NbPd2Pt4 (C2/m) by r²SCAN => theoretical band gap with spin-orbit coupling 0.00 eV
Ba2CaMnV2F14 (C2/c) by HSE => theoretical least direct gap 3.60 eV
Y5CoTe4 (I4/m) by r2SCAN+rVV10 => largest spin moment within a sphere 0.98 μB
Au$_6$GaBi (P4/mmm) by r²SCAN => interband ε2 (3 eV) 11, interband ε2 (5 eV) 4.8
Ca$_3$Pd$_4$Sn$_7$ (C2/m) by r²SCAN => states at the Fermi level 0.41 per eV per atom
inverse spinel nickel aluminate (Imma) by r2SCAN+U => elastic constant (C44) 149 GPa, elastic constant (C55) 137 GPa, elastic constant (C66) 87.4 GPa
Ce₂PbCs₂Se₆ (No. 12) by r2SCAN+rVV10 shifted to the HSE06 gap => theoretical onset above band gap 0.20 eV, onset of direct absorption at 10 per μm 2.22 eV, direct absorption at 589 nm 2.5 per μm, efficiency of an ideal solar cell 0.5 μm thick by direct absorption 22.3 %
BiCdS2Br (C2/m) by r²SCAN => mean Bader basin volume (Bi) 23.4 Å³, mean Bader basin volume (Cd) 17.0 Å³, mean Bader basin volume (S) 26.6 Å³, mean Bader basin volume (Br) 33.5 Å³
RbBaPuO$_4$ (I4mm) by r2SCAN+U => nearest neighbours (Pu–O) 2.02 Å, nearest neighbours (Ba–O) 2.67 Å, nearest neighbours (Rb–O) 2.72 Å
RbFeSe$_2$ (C2/c) by r2SCAN+rVV10 => mean Bader charge (Rb) 0.82 e, mean Bader charge (Fe) 0.95 e, mean Bader charge (Se) -0.89 e
TiFePt$_{14}$ (P4/mmm) by r²SCAN => mean Bader basin volume (Ti) 8.5 Å³, mean Bader basin volume (Fe) 9.4 Å³, mean Bader basin volume (Pt) 16.0 Å³
Rb$_2$CeTe$_3$ (C2/m) by r2SCAN+rVV10 => formation energy -1.39 eV per atom
Na8Ga2O7 (P21/c) by HSE => theoretical band gap 3.98 eV
Pd$_5$TlAs (P4/mmm) by r²SCAN => interband ε2 (3 eV) 11, interband ε2 (5 eV) 5.5
YFe$_3$Co$_2$ (P6/mmm) by r²SCAN => elastic constant (C11) 198 GPa, elastic constant (C12) 93.3 GPa, elastic constant (C13) 99.1 GPa, elastic constant (C33) 274 GPa, elastic constant (C44) 74.5 GPa
MgRh6SiP3 (P-6m2) by r²SCAN => nearest neighbours (Rh–P) 2.31 Å, nearest neighbours (Rh–Si) 2.48 Å, nearest neighbours (Mg–P) 2.89 Å
Mn3Sn(PO4)6 (P1) by HSE => theoretical least direct gap 0.79 eV, theoretical band gap with spin-orbit coupling 0.77 eV
Mg$_2$Pt$_3$Al (Cmmm) by r²SCAN => field gradient Vzz (Al) -0.39 ×10²¹ V/m², field gradient's asymmetry (Al) 0.43, quadrupole coupling size (Al) 1.39 MHz, highest NQR line (Al) 0.403 MHz
NdCrOS$_2$ (C2/m) by r²SCAN => elastic constant (C44) 67.3 GPa, elastic constant (C55) 57.5 GPa, elastic constant (C66) 64.9 GPa, elastic constant (C15) 1.5 GPa, elastic constant (C25) 12.5 GPa, elastic constant (C35) -0.4 GPa
RhIrZn$_4$Ge$_2$ (P$\bar{6}$m2) by r²SCAN => wavelength (dip in reflectance) 620 nm, reflectance (dip in reflectance) 45 %
LuRuGa$_2$ (P2$_1$/m) by r²SCAN => absorption of a small sphere in water (400 to 700 nm) 16 μm²/μm³, absorption of a small sphere in water (700 to 1350 nm) 4.9 μm²/μm³
LuScO3 (P63cm) by r²SCAN => shear modulus 76.9 GPa, Young's modulus 200 GPa, Poisson ratio 0.30, density 6.89 g/cm³, hydrostatic bulk modulus 168 GPa, universal anisotropy index 0.13
Ce$_2$ThO$_6$ (I4/mmm) by r2SCAN with spin–orbit coupling => valence spin splitting 0.00 meV, valence spin splitting coefficient α 0.00 eV Å, conduction spin splitting 0.00 meV, conduction spin splitting coefficient α 0.00 eV Å
CeOSe (P4/nmm) by HSE => theoretical least direct gap 0.57 eV, theoretical band gap with spin-orbit coupling 0.33 eV, theoretical least direct gap with spin-orbit coupling 0.36 eV